Calculated properties

At the EAM (force field) level, orthorhombic Fe2CoAu [#47] shows a Voigt–Reuss–Hill shear modulus of 41.16 GPa, a Young's modulus E in the Hill approximation of 112.9 GPa, a VRH Poisson's ratio of 0.372, a longitudinal sound velocity v_l (polycrystalline) of 4.117 km s⁻¹, a v_t (polycrystal) of 1.858 km s⁻¹ and a Debye temperature from elastic wave velocities of 266.7 K.